{"formula": "lithium fluoride (LiF)", "experimental value": "band gap = 14.0 eV", "xc": "r2SCAN", "calculated VBM–CBM gap [eV]": 10.33}
{"formula": "CaLaCoNbO6", "sg": "Pc, monoclinic", "xc": "HSE06", "calculated VBM–CBM gap [eV]": 3.78}
{"formula": "LiNbO3-type magnesium titanate", "experimental value": "MgTiO3 (R-3): band gap = 3.7 eV (298 K)", "xc": "HSE06", "calculated VBM–CBM gap [eV]": 5.11}
{"formula": "chalcopyrite ZnSiSb2", "xc": "HSE06+D3", "calculated VBM–CBM gap [eV]": 1.19}
{"formula": "AgGaGeTe4", "sg": "I-4", "xc": "HSE06", "calculated VBM–CBM gap [eV]": 1.15}
{"formula": "SrZn", "sg": "Pnma, orthorhombic", "xc": "r2SCAN", "calculated VBM–CBM gap [eV]": 0.00}
{"formula": "Li4BaBi2", "sg": "R-3m, rhombohedral", "xc": "r2SCAN+rVV10", "calculated VBM–CBM gap [eV]": 0.71}
{"formula": "Ni3CuN", "sg": "Pm-3m", "experimental value": "band gap = 0 eV (perovskite, a metal, no gap)", "xc": "r2SCAN", "calculated VBM–CBM gap [eV]": 0.00}
{"formula": "Zn2AlO2N", "sg": "Cmc2_1, orthorhombic", "xc": "r2SCAN", "calculated VBM–CBM gap [eV]": 2.30}
{"formula": "Sr2ScF7", "sg": "P2_1/c, monoclinic", "xc": "HSE06", "calculated VBM–CBM gap [eV]": 9.02}
{"formula": "Zr5Rh", "sg": "Cmcm, orthorhombic", "xc": "r2SCAN", "calculated VBM–CBM gap [eV]": 0.00}
{"formula": "Th3Si2", "sg": "P4/mbm, tetragonal", "xc": "r2SCAN", "calculated VBM–CBM gap [eV]": 0.00}
{"formula": "spinel ZnIn2O4", "sg": "Fd-3m", "xc": "DD-RSH-CAM with spin-orbit coupling", "calculated VBM–CBM gap [eV]": 4.19}
{"formula": "LaAgNb2O7", "sg": "P4/mmm, tetragonal", "xc": "HSE06", "calculated VBM–CBM gap [eV]": 2.40}
{"formula": "NaCl-type barium oxide", "experimental value": "band gap = 3.8 eV (cubic, 300 K)", "xc": "r2SCANh", "calculated VBM–CBM gap [eV]": 3.11}
{"formula": "In4AsP3", "sg": "Amm2", "xc": "r2SCAN+rVV10", "calculated VBM–CBM gap [eV]": 0.77}